formula  space group  system  theory  remark  formation energy from the elements [eV atom⁻¹]
Ta2Cr2O11  R-3m, No. 166  free-standing 2D crystal, 1 layer  TM  doubtful: it includes the strain energy of another functional's geometry  -2.1
Cu4SnGeTe6  Cm  -  DFT-PBEsol  -  -0.1
HMgOF  Pmn21  -  SevenNet-0+D3(BJ) (machine-learned potential)  -  -2.5
Rb3TaS2Se2  Fmm2, No. 42  -  r²SCAN+rVV10  doubtful: it includes the strain energy of another functional's geometry  -1.4